[RPBE] C diffusion along the bcc Mo Σ3[1-10](111) STGB (remark: the same calculation in r2SCAN missed its lab check): C_i migration barrier, [1-10] direction = 1.87 eV, C_i migration barrier, [11-2] direction = 1.91 eV
[RPBE] C diffusion along the Σ9 (114)[1-10] symmetric tilt grain boundary in fcc Ir (remark: the same calculation in r2SCAN missed its lab check): C_i migration barrier, [1-10] direction = 0.64 eV, C_i migration barrier, [22-1] direction = 2.12 eV